Simulation summary

- clean anatase-TiO<sub>2</sub>(101) slab, Cl atom (bonded to Ta, and to Ti of the surface; one of 2 alike) of intact adsorbed TaCl5, surface coverage 0.86 nm⁻²: r2SCAN ΔSCF on r2SCAN+rVV10 geometries (remark: its lab check passed, but had no case like this) core-level Cl 2p3/2 binding energy (from the vacuum level of the adsorbate-free surface, calibrated to one measured line) 203.98 eV
- HfZrO4 (space group Pc), C on O's site next to Sc on Hf's site, polar orthorhombic phase, Hf and Zr in alternate (001) planes, charge +2, at a 3-fold site of O, C1 symmetry, local vibrational mode: the highest of 2, mainly a stretch of O-C: PBEsol at r2SCAN's lattice (remark: its lab check passed, but had no case like this) harmonic wavenumber 1136 cm-1
- (100)-oriented LiF surface, ligand transfer F* + Zn(C2H5)2 → C2H5* + ZnF(C2H5), which hands C2H5 to a top Li atom (originally bonded to 5 F), 1.18 nm² surface cell: ωB97M-V//r2SCAN+rVV10 (remark: not checked against measurements) adsorption energy before reaction (negative if bound) -0.47 eV, reaction energy (from the separated reactants to the separated products) 2.52 eV
- amorphous In-Ga oxide (In:Ga = 1:1), O atom (bonded to 2 In and 1 Ga at 1.85 to 2.26 Å), defect-free, quenched sample 8: LAK on r2SCAN geometries (remark: such values missed their lab check; a learned potential made the glass; the sign means little, as η is near 1) quadrupole coupling C_Q of ¹⁷O 2.78 MHz
- Ru(0001)/a-SiO<sub>2</sub>/Ru(0001) MIM structure with 1.1 added oxygen atoms per nm², O atom (bonded to 1 Si at 1.57 Å and 1 La at 2.19 Å with an angle of 148°; bonded to the added La; 3.7 Å into the amorphous SiO2 from the electrode's outer plane) at La on Si's site (2.8 Å into the amorphous SiO2 from the electrode's outer plane) in a stack: LAK ΔSCF on r2SCAN geometries (remark: atoms' shifts narrowly missed their lab check; one small model of the interface) core-level O 1s binding-energy shift (relative to the same atom without the defect) -1.96 eV
- hydroxylated (111) surface of bixbyite-type In<sub>2</sub>O<sub>3</sub> with a bridging OH coverage of 3.4 nm⁻², surface In atom (bonded to 5 O, and to O of the adsorbate; 1.4 Å below the adsorbate-free surface's top heavy atom; one of 2 alike) beside reacted hexafluoroacetylacetone (enol) (split into C5HF6O2 (on In) and H (on O)), surface coverage 0.56 nm⁻²: HSE06 ΔSCF on r2SCAN+rVV10 geometries (remark: its lab check passed, but had no case like this; its calibration, in a metal, may not carry over; other products may be lower) core-level In 3d5/2 binding energy (from the vacuum level of the adsorbate-free surface, calibrated to one measured line) 448.57 eV
- the reaction Al(acac)(CH3)2* → Al(CH3)2* + acac* on Pt(111), acac: acetylacetonate: rev-vdW-DF2 (remark: this method missed its lab check; a reactant or product has no intact minimum; further bonds break past the saddle) energy of the transition state relative to the gas-phase reactant -1.04 eV
- gallium nitride (GaN), S replacing N adjacent to Fe replacing Ga (S<sub>N</sub>–Fe<sub>Ga</sub>), charge 0, Cs symmetry, local vibrational mode: the 3rd highest of 3, in a phonon gap: PBEsol at r2SCAN's lattice (remark: its lab check passed, but had no case like this) harmonic wavenumber 388 cm-1
- zircon-type hafnium silicate, Hf monovacancy adjacent to F replacing O (V<sub>Hf</sub>–F<sub>O</sub>), charge 0, spin 1/2, about C1 symmetry, nucleus: Si with 4 O at 1.60 to 1.69 Å, 1.69 Å from the atom with the most spin: DD-PBE0 on HSE06 geometries (remark: this charge is never the stable one; the isotropic part lacks core polarization) isotropic ²⁹Si hyperfine coupling a 33.0 MHz, axial ²⁹Si hyperfine coupling b (A∥ = a + 2b) -0.98 MHz
- clean TiO<sub>2</sub>-terminated tetragonal SrTiO<sub>3</sub>(001) surface after substitution of 7.4 O nm⁻² by 2 Cl each, reaction O(surface) + 2 HCl(g) → 2 Cl(surface) + H2O(g), 1.21 nm² surface cell: r2SCAN+rVV10 (remark: not checked against measurements; a rebuilt layer, which a real surface needn't reach) mean reaction energy (from zero up to this coverage) -1.18 eV, mean reaction energy (from 5.0 per nm² up to this coverage) -0.45 eV
- the aqueous cleavage of the Si-Ge bond of Si(GeH3)3-GeH3 (a cluster model of SiGe) by OH⁻ with N(CH3)4⁺, 3 further explicit waters, etchant at 1 mol/L, its parts already together, associative path: PBE0-D3(BJ)/SMD//B3LYP-D4 (remark: this method missed its lab check; ωB97M-V's barriers for Ge and SiGe are far above those from measured etch rates) Gibbs energy barrier at 25 °C (largest rise from the reactants or any minimum reached first) 57.1 kJ/mol, log10 of the Eyring rate per bond in s⁻¹ (25 °C, 1 mol/L of preassociated etchant) 2.8
- gas-phase dissociative electron attachment e⁻ + Nb(iPr)F4 → Nb(iPr)F3⁻ (rearranged) + F: B2GP-PLYP-D3(BJ)//ωB97X-D3(BJ) (remark: not checked against measurements; a ground state's spin is unsure) thermochemical threshold energy at 0 K 4.44 eV